DFT results

Task: estimate the r2SCAN meta-GGA result for tetragonal Al3CuAs2Se2 (P-4m2, no. 115).
Answer: cell parameter a 3.974 Å, c-axis lattice parameter 11.26 Å, ρ 4.221 g/cm3 and mean nearest-neighbor separation 2.431 Å

Task: estimate the r2SCAN meta-GGA result for tetragonal ordered Mg0.4Cd0.6Te (I-4m2, no. 119).
Answer: cell parameter a 4.622 Å, c-axis lattice parameter 32.45 Å, ρ 4.905 g/cm3 and mean nearest-neighbor separation 2.815 Å